Computed values

rhombohedral Tl2MnSnI6 in R3, #146
functional: r2SCAN+U+rVV10 shifted to the HSE06 gap
refractive index in the long-wavelength limit: 2.42
electronic dielectric constant: 5.84
refractive index n (λ = 589 nm): 2.65
birefringence Δn at long wavelengths: 0.064
birefringence at 589 nm: 0.078
photon energy hν at the 1 per micron onset of direct absorption: 2.77 eV

orthorhombic SrLaCuSeS2 in Cmcm, #63
functional: r2SCAN+rVV10 shifted to the HSE06 gap
refractive index in the long-wavelength limit: 2.43
electronic dielectric constant: 5.91
refractive index n (λ = 589 nm): 2.59
birefringence Δn at long wavelengths: 0.099
birefringence at 589 nm: 0.116
photon energy hν at the 1 per micron onset of direct absorption: 2.75 eV

MgZn2CrN4 in Pmn21
functional: r2SCAN shifted to the HSE06 gap
refractive index in the long-wavelength limit: 2.74
electronic dielectric constant: 7.49
refractive index n (λ = 589 nm): 3.09
birefringence Δn at long wavelengths: 0.122
birefringence at 589 nm: 0.206
photon energy hν at the 1 per micron onset of direct absorption: 2.64 eV

orthorhombic RbC3O3N7 in Pca2_1, #29
functional: r2SCAN shifted to the HSE06 gap
refractive index in the long-wavelength limit: 1.74
electronic dielectric constant: 3.03
refractive index n (λ = 589 nm): 1.79
birefringence Δn at long wavelengths: 0.136
birefringence at 589 nm: 0.153
νd: 21

C8HKN4O2 in P21/c
functional: r2SCAN+rVV10 shifted to the HSE06 gap
refractive index in the long-wavelength limit: 1.95
electronic dielectric constant: 3.81
refractive index n (λ = 589 nm): 2.27
birefringence Δn at long wavelengths: 0.709
birefringence at 589 nm: 1.340
photon energy hν at the 1 per micron onset of direct absorption: 2.36 eV

rhombohedral NpPuO4 in R-3m, #166
functional: r2SCAN shifted to the HSE06 gap
refractive index in the long-wavelength limit: 2.37
electronic dielectric constant: 5.62
refractive index n (λ = 589 nm): 2.53
birefringence Δn at long wavelengths: 0.155
birefringence at 589 nm: 0.242
photon energy hν at the 1 per micron onset of direct absorption: 2.88 eV

monoclinic Pb(SH)Br in C2/m, #12
functional: r2SCAN shifted to the HSE06 gap+SOC
refractive index in the long-wavelength limit: 2.43
electronic dielectric constant: 5.91
refractive index n (λ = 589 nm): 2.63
birefringence Δn at long wavelengths: 0.089
birefringence at 589 nm: 0.115
photon energy hν at the 1 per micron onset of direct absorption: 2.76 eV

orthorhombic Zn4Si2O7(OH)2·H2O in Imm2, #44
functional: r2SCAN shifted to the HSE06 gap
refractive index in the long-wavelength limit: 1.59
electronic dielectric constant: 2.53
refractive index n (λ = 589 nm): 1.60
birefringence Δn at long wavelengths: 0.024
birefringence at 589 nm: 0.024
νd: 59
experimental value: refractive index = 1.62 (hemimorphite, at 589 nm, single value), size of the birefringence = 0.022 (hemimorphite, at 589 nm, gamma minus alpha)

cubic Cd2TiO4 in Fd-3m, #227
functional: r2SCAN shifted to the HSE06 gap
refractive index in the long-wavelength limit: 2.06
electronic dielectric constant: 4.24
refractive index n (λ = 589 nm): 2.11
νd: 30
photon energy hν at the 1 per micron onset of direct absorption: 4.94 eV
computed E_onset − Eg: 1.01 eV

monoclinic NaSrTaS4 in P2_1/m, #11
functional: r2SCAN+rVV10 shifted to the HSE06 gap
refractive index in the long-wavelength limit: 2.26
electronic dielectric constant: 5.10
refractive index n (λ = 589 nm): 2.39
birefringence Δn at long wavelengths: 0.066
birefringence at 589 nm: 0.083
νd: 12

triclinic C12H14N4NiO6 in P-1, #2
functional: r2SCAN+rVV10 shifted to the HSE06 gap
refractive index in the long-wavelength limit: 1.72
electronic dielectric constant: 2.97
refractive index n (λ = 589 nm): 1.76
birefringence Δn at long wavelengths: 0.383
birefringence at 589 nm: 0.421
νd: 27

CsTlSeO4 in I-4
functional: r2SCAN+rVV10 shifted to the HSE06 gap
refractive index in the long-wavelength limit: 1.64
electronic dielectric constant: 2.70
refractive index n (λ = 589 nm): 1.67
birefringence Δn at long wavelengths: 0.021
birefringence at 589 nm: 0.022
νd: 30

tetragonal DyYCu2O2Se2 in P4mm, #99
functional: r2SCAN shifted to the HSE06 gap
refractive index in the long-wavelength limit: 2.58
electronic dielectric constant: 6.67
refractive index n (λ = 589 nm): 2.76
birefringence Δn at long wavelengths: 0.086
birefringence at 589 nm: 0.141
photon energy hν at the 1 per micron onset of direct absorption: 2.46 eV

tetragonal PmGdV2O8 in I-4m2, #119
functional: r2SCAN shifted to the HSE06 gap
refractive index in the long-wavelength limit: 2.03
electronic dielectric constant: 4.12
refractive index n (λ = 589 nm): 2.08
birefringence Δn at long wavelengths: 0.163
birefringence at 589 nm: 0.177
νd: 28

trigonal NaLiTcBr6 in P-31c, #163
functional: r2SCAN+rVV10 shifted to the HSE06 gap
refractive index in the long-wavelength limit: 2.12
electronic dielectric constant: 4.50
refractive index n (λ = 589 nm): 2.30
birefringence Δn at long wavelengths: 0.003
birefringence at 589 nm: 0.015
photon energy hν at the 1 per micron onset of direct absorption: 2.70 eV

TlMnF3 in Pm-3m
functional: r2SCAN+U shifted to the HSE06 gap
refractive index in the long-wavelength limit: 1.77
electronic dielectric constant: 3.13
refractive index n (λ = 589 nm): 1.80
νd: 36
photon energy hν at the 1 per micron onset of direct absorption: 4.90 eV
computed E_onset − Eg: 0.51 eV

FeSeO4 in Pmn21
functional: r2SCAN+U shifted to the HSE06 gap
refractive index in the long-wavelength limit: 1.89
electronic dielectric constant: 3.55
refractive index n (λ = 589 nm): 1.93
birefringence Δn at long wavelengths: 0.088
birefringence at 589 nm: 0.098
νd: 29

Mn3Cr(PO4)6 in R3
functional: r2SCAN+U shifted to the HSE06 gap
refractive index in the long-wavelength limit: 2.71
electronic dielectric constant: 7.32
refractive index n (λ = 589 nm): 1.41
birefringence Δn at long wavelengths: 0.106
birefringence at 589 nm: 0.087
photon energy hν at the 1 per micron onset of direct absorption: 1.05 eV

monoclinic Mg5MnSe6 in C2/m, #12
functional: r2SCAN shifted to the HSE06 gap
refractive index in the long-wavelength limit: 2.47
electronic dielectric constant: 6.11
refractive index n (λ = 589 nm): 2.60
birefringence Δn at long wavelengths: 0.004
birefringence at 589 nm: 0.007
photon energy hν at the 1 per micron onset of direct absorption: 3.20 eV

NaC2O3N2H3 in P21/m
functional: r2SCAN shifted to the HSE06 gap
refractive index in the long-wavelength limit: 1.85
electronic dielectric constant: 3.44
refractive index n (λ = 589 nm): 2.00
birefringence Δn at long wavelengths: 0.879
birefringence at 589 nm: 1.180
photon energy hν at the 1 per micron onset of direct absorption: 3.15 eV

trigonal YSc2N3 in P-3m1, #164
functional: r2SCAN shifted to the HSE06 gap
refractive index in the long-wavelength limit: 2.95
electronic dielectric constant: 8.69
refractive index n (λ = 589 nm): 3.47
birefringence Δn at long wavelengths: 0.018
birefringence at 589 nm: 0.019
photon energy hν at the 1 per micron onset of direct absorption: 1.77 eV

monoclinic Li2Cr(CO3)(PO4) in P2_1, #4
functional: r2SCAN+U shifted to the HSE06 gap
refractive index in the long-wavelength limit: 1.67
electronic dielectric constant: 2.78
refractive index n (λ = 589 nm): 1.69
birefringence Δn at long wavelengths: 0.123
birefringence at 589 nm: 0.130
νd: 49

KNb2Cl11 in P-1
functional: r2SCAN+rVV10 shifted to the HSE06 gap
refractive index in the long-wavelength limit: 2.05
electronic dielectric constant: 4.20
refractive index n (λ = 589 nm): 2.17
birefringence Δn at long wavelengths: 0.086
birefringence at 589 nm: 0.117
νd: 11

Ca2Pb in Pnma
functional: r2SCAN shifted to the HSE06 gap
refractive index in the long-wavelength limit: 4.00
electronic dielectric constant: 16.0
refractive index n (λ = 589 nm): 4.05
birefringence Δn at long wavelengths: 0.246
birefringence at 589 nm: 1.100
photon energy hν at the 1 per micron onset of direct absorption: 1.10 eV